First-principles data

subsurface interstitial F under the Mo(111) surface, the most weakly bound atom of an adsorbed layer of 5.8 F atoms/nm² (3 per cell), with the others left on the surface, most stable site 2.15 to 4.3 Å deep
functional: rev-vdW-DF2
remark: this method missed its lab check on pure metals; reference state: metastable, as a structure with another adatom moved lies lower
relative energy (on-surface fluorine taken as zero): 5.38 eV

subsurface interstitial F under the stepped Ir(211) surface, the most weakly bound atom of an adsorbed layer of 9.6 F atoms/nm² (7 per cell), with the others left on the surface, most stable site 2.15 to 4.3 Å deep
functional: RPBE on rescaled rev-vdW-DF2 geometries
remark: the same calculation in rev-vdW-DF2 missed its lab check on pure metals
relative energy (on-surface fluorine taken as zero): 5.95 eV

F in a subsurface interstitial site below the Si-terminated (10-11) face of MoSi2 in its hexagonal form, the most weakly bound atom of an adsorbed layer of 5.6 F atoms/nm² (4 per cell), with the others left on the surface, most stable site up to 2.15 Å deep
functional: BEEF-vdW on rescaled rev-vdW-DF2 geometries
remark: the same calculation in rev-vdW-DF2 missed its lab check on pure metals; metastable, as a structure with a displaced host atom lies lower
relative energy (on-surface fluorine taken as zero): 4.94 eV

interstitial F in the subsurface of Si-terminated Mo3Si(110), the most weakly bound atom of an adsorbed layer of 10.3 F atoms/nm² (7 per cell), with the others left on the surface, most stable site 2.15 to 4.3 Å deep
functional: RPBE on rescaled rev-vdW-DF2 geometries
remark: the same calculation in rev-vdW-DF2 missed its lab check on pure metals; reference state: metastable, as a structure with another adatom moved lies lower
relative energy (on-surface fluorine taken as zero): 4.74 eV